{"compound": "Al-doped t-HfO₂ (P42/nmc, 6.25% cation substitution, 1.56% of O sites vacant for charge compensation, dopants filling successive cation planes normal to the polar-phase c axis)", "system": "Hf₃₀Al₂O₆₃ supercell, zero stress", "method": "r2SCAN", "remark": "the same calculation in r2SCAN+rVV10 missed its lab check; the tetragonal cell is distorted, and is tetragonal only on average", "mean static permittivity (at fixed strain)": 27.7, "lowest principal static permittivity (at fixed strain)": 19.4, "middle principal static permittivity (at fixed strain)": 31.2, "highest principal static permittivity (at fixed strain)": 32.6}